crystal; space group; case; functional; remark; result
NiNbSi; #189; -; r²SCAN; -; "calculated density 7.390 g cm⁻³; mean NN distance 2.440 Å; length of lattice vector a 6.172 Å; cell parameter along the c axis 3.672 Å; Nb-site bond length averaged over the 15 nearest neighbours 2.865 Å"
WCo3Al2; P4/mmm; -1.5% biaxial strain in the (001) plane; HSE; -; computed band gap Eg 0.00 eV
CoCaLiH6; #216; -; LDA; -; E_f -0.61 eV per atom
InWO4; #65; -; HSE; -; bulk modulus 220 GPa
Y6C3Se2S; #12; +1% biaxial strain in the (001) plane; HSE; -; computed minimum direct band gap 0.886 eV
B4PAsSb2; #38; -; vdW-DF3-opt2; -; E_f 0.18 eV per atom
Mg4SrS2O3; #8; -; GGA-PBEsol; -; E_f -2.11 eV per atom
Ag2HgGeTe2Se2; C2; -; HSE; -; computed band gap Eg 0.45 eV
Pb2TeSe6; #12; -; GGA-PBEsol; -; E_f -0.14 eV per atom
La4Y2SnSiC2; I4/mmm; -; HSE; -; "average DOS within approximately ±0.4 eV of the Fermi level 0.420 states/eV per atom; G_VRH 51.62 GPa; Hill-averaged Young's modulus 125.4 GPa; Γ-point frequency of the computational cell's topmost phonon branch 459.9 1/cm; Poisson's ratio (Voigt–Reuss–Hill average) 0.215; polycrystalline longitudinal sound velocity 4.970 km s⁻¹"
Si3CSn2; #44; -; PET-OMat-S (machine-learned potential); -; average volume per atom 21.0 Å³ per atom
AuNiTi2; #99; -; WC; doubtful: it includes the strain energy of another functional's geometry; E_f -0.39 eV per atom
ordered ScMg0.5Zn0.5; #123; -; PET-MAD-S 1.6 (machine-learned potential); -; "C44 58.35 GPa; Poisson's ratio (Voigt–Reuss–Hill average) 0.251; polycrystalline longitudinal sound velocity 5.527 km s⁻¹; transverse sound velocity vt of the polycrystalline aggregate 3.187 km s⁻¹; Debye temperature from elastic wave velocities 383.2 K"
AgAuCa; #74; -; r²SCAN; -; E_f -0.48 eV per atom
LaCaS2F; #129; -; HSE; -; "calculated density 3.803 g cm⁻³; mean NN distance 2.571 Å; length of lattice vector a 4.025 Å; cell parameter along the c axis 14.13 Å; Ca-site bond length averaged over the 4 nearest neighbours 2.370 Å"
AlGa2Ir3; #123; +1.5% biaxial strain in the (001) plane, other dimensions held; SCAN; doubtful: the average over energy may be far from the value at the Fermi level itself, and can even change the other way; average DOS within approximately ±0.2 eV of the Fermi level 0.433 states/eV per atom
Zn6S3Te2Se; #5; -; LDA; doubtful: it includes the strain energy of another functional's geometry; energy of mixing ΔE_mix (reference states: Zn2STe and Zn2SSe, both in space group P-4m2) 3.388 meV/atom
HfMnH6; #166; -; HSE; -; E_f 0.09 eV per atom
TaTi2YO8; #119; -; GGA-PBEsol; -; "long-wavelength index of refraction (isotropic average) 2.284; linear birefringence (e-ray index minus o-ray index) 0.220"
ZnAgSr2; #123; -; LDA; -; average DOS within approximately ±0.2 eV of the Fermi level 0.836 states/eV per atom
CoTiGe; #189; -; PBEsol+SOC; -; "maximum local spin moment 0.132 μB; maximum absolute m_orb over all atomic sites 0.007 μB"
Co4RhHf; #216; on the lattice of NbRhCo4; r²SCAN; -; "average DOS within approximately ±0.2 eV of the Fermi level 0.860 states/eV per atom; electron spin polarization in an energy window around EF -55.90 %; maximum local spin moment 1.801 μB"
NaAgF2; P21/m; -; r²SCAN; -; conduction-band effective mass 0.61 m_e
VTlTe3; #20; -; GGA-PBEsol; -; computed band gap Eg 0.00 eV
VTl3Se4; #217; -; HISS; -; computed minimum direct band gap 2.656 eV
CaBi2ZrO6; R3; at 3 GPa; MACE-MPA-0 (machine-learned potential); -; average volume per atom 15.2 Å³ per atom
Mg3Cd4Se2Te5; #160; -; AM05; -; computed band gap Eg 0.65 eV
half-Heusler CoTiSb; -; -3% uniaxial strain along [110]; sX-LDA; -; computed band gap Eg 0.42 eV
Rh2CaGe2; #139; -; MACE-MPA-0 (machine-learned potential); -; average volume per atom 18.4 Å³ per atom
Al2Ca6O; #12; -; WC; -; average DOS within approximately ±0.2 eV of the Fermi level 0.834 states/eV per atom
Cu2Si; #189; -; GGA-PBEsol; -; room-temperature resistivity 15.5 micro-ohm cm
TaLaAs2; #166; -; HSE; without LO-TO splitting; ω_max(Γ) 224 1/cm